DFT results

When the Hf(OH)3-OHf(OH)3 cluster model of HfO2 at the second transition state of Hf–O cleavage by F⁻(aq) (6 further explicit waters, etchant at 1 mol/L, a path on which the metal first binds the new group; at this point: Hf-O breaks) is calculated with ωB97M-V/SMD//B3LYP-D4, the Wiberg bond index of the Hf–O bond to the leaving group is 0.10, the IAO atomic charge at the Hf centre is 1.75 e and the q_IAO(leaving O) is -0.84 e.
We ran ωB97M-V/SMD//B3LYP-D4 on the second transition state in the aqueous cleavage of the Hf-O bond of HfF3-OSi(OH)3 (a cluster model of a silicate of Hf) by HF with H3O⁺ (3 further explicit waters, etchant at 1 mol/L, its parts already together, a path on which the metal first binds the new group; at this point: Hf-O breaks) and found that its Wiberg bond index of the Hf–O bond to the leaving group is 0.13, its IAO atomic charge at the Hf centre is 1.90 e and its q_IAO(leaving O) is -0.87 e.
We ran ωB97M-V/SMD//B3LYP-D4 on the second intermediate in the aqueous cleavage of the Hf-O bond of Hf(OSiH3)2(OH)-OSiH3 (a cluster model of a silicate of Hf) by HF (3 further explicit waters, etchant at 1 mol/L, a path on which the metal first binds the new group; at this point: with the bond whole and a new group other than water on the metal) and found that its Wiberg bond index of the Hf–O bond to the leaving group is 0.30, its IAO atomic charge at the Hf centre is 1.72 e, its q_IAO(leaving O) is -0.85 e and its Wiberg bond index (WBI) for the new Hf-F bond is 0.62.